DFT results

| formula | space group | system | theory | average DOS within approximately ±0.4 eV of the Fermi level [states/eV per atom] |
|---|---|---|---|---|
| Mg4RhPd2Ag | R-3m | neutral Pd vacancy, 32-atom cell | r2SCAN | 0.385 |